GdCo5 [P6/mmm] was studied in DFT (PBEsol), where its density of states within about 0.4 eV of the Fermi level equals 1.501 states/eV per atom, its spin polarisation near the Fermi level equals -64.66 % and its largest spin moment on one atom equals 6.649 μB.